Calculated properties

compound & space group & system & method & remark & substitution energy [eV] \\
\hline
Sn2CN2O & Pccn & Cl substituting for O, 1 in 8 & r²SCAN & - & 3.09 \\
GaRhLa & P4/nmm & Ge_Ga, 1/8 substitution & PET-OMAD-S (machine-learned potential) & - & -0.40 \\
Ag2PtSr5 & P-1 & Pd_Pt, 1/4 substitution & r²SCAN+rVV10 & - & 0.77 \\
cobaltic chloride & C2/m & Sn_Co, 1/8 substitution & rVV10 & doubtful & -0.57 \\
Mn4VHf & F-43m & Zr_Hf, 1/4 substitution & PBEsol & - & 0.25 \\
In3Ga3Se8 & R-3m & S substituting for Se (next to 2 Ga and 2 In), 1 in 16 & PET-OMAD-S (machine-learned potential) & - & -0.12 \\
Nb3TaAsP3 & Cm & N_P (site 5 of 6), 1/12 substitution & MACE-MPA-0 (machine-learned potential) & - & 1.67 \\
NiCu3Te4 & P-43m & I_Te, 1/16 substitution & r²SCAN & doubtful: it includes the strain energy of another functional's geometry & -0.12 \\
AlPt3 & I4/mcm & Cr_Al, 1/8 substitution & PBEsol & - & 2.32 \\
La2MgGeO6 & R-3 & C_Ge, 1/4 substitution & r²SCAN+rVV10 & - & 4.88 \\
Zn3Cd2Mg3O8 & Pm & In_Zn (site 3 of 3), 1/6 substitution & r²SCAN+SOC & doubtful: it includes the strain energy of another functional's geometry & 0.29 \\
A15 SnV3 & - & Ir_V, 1/24 substitution & PET-MAD-S 1.6 (machine-learned potential) & - & -0.56 \\
Ag5SbS4 & Cmc21 & Mg_Sb, 1/4 substitution & r²SCAN+SOC & doubtful: it includes the strain energy of another functional's geometry & -1.07 \\
Al3Ca4Si & Pmm2 & As_Si, 1/4 substitution & LDA & doubtful: it includes the strain energy of another functional's geometry & -1.24 \\
Ta2NbVN4 & P-6m2 & C substituting for N (next to 3 Ta and 3 V), 1 in 16 & PBEsol & - & 1.87 \\
Zn3Ni2Y & P6/mmm & Lu_Y, 1/6 substitution & r²SCAN & - & 0.10 \\
Rh4TiMg3 & P4/mmm & Cu_Rh, 1/16 substitution & HSE06 & - & 1.05 \\
Ti2ZnN & P63/mmc & Mo substituting for Zn, 1 in 8 & MACE-MPA-0 (machine-learned potential) & - & 0.50 \\
L12 Ir3Nb & - & Pb_Ir, 1/24 substitution & PBEsol & - & 3.00 \\
SrBaGe3 & C2/c & Sn_Ge (site 2 of 3), 1/18 substitution & PBEsol & - & 0.06 \\
BiAu5Mg & P4/mmm & Li_Au (12-fold site), 1/20 substitution & vdW-DF-cx & doubtful: it includes the strain energy of another functional's geometry & -0.51 \\
Ta2O5 & Cmmm & Zr substituting for Ta, 1 in 8 & PET-OMat-S (machine-learned potential) & - & 0.24 \\
niobium(II) sulfide & P-3m1 & Bi_Nb, 1/18 substitution & SG4 & - & 4.55 \\
ordered HgSe0.2Te0.8 & Cm & Cd_Hg (site 5 of 5), 1/15 substitution & BEEF-vdW & doubtful: it includes the strain energy of another functional's geometry & -0.82 \\